When an ordered monolayer of the alkyne C8H6 (R-C≡CH → RCC* + ½ H2, R = phenyl) on clean Ni(111) (surface density 3.85 molecules per nm², 2 in each cell) is calculated with BEEF-vdW on rev-vdW-DF2 geometries (remark: not checked against measurements; uncertain by about 0.2 μB), the FM slab spin moment difference, coated minus uncoated is -1.3 μB per molecule.